Calculated properties

| Formula | System | Functional | Remark | ΔE_rxn for the ligand-uptake step [eV] |
|---|---|---|---|---|
| ZrO₂(-111) (monoclinic, fluorinated surface, 18.0 F/nm²) | reaction Zr* + F* + H2O(g) → Zr(OH)* + HF(g) at a top Zr atom (originally bonded to 6 F; already out on the surface, 6.4 Å from its lattice site), surface: rebuilt, cell area: 1.33 nm² | r2SCAN+rVV10 | not checked against measurements; includes a rearrangement of the surface; the surface has many rebuilt forms, and lower ones may exist; the surface is metastable, as it has a lower form | 0.19 |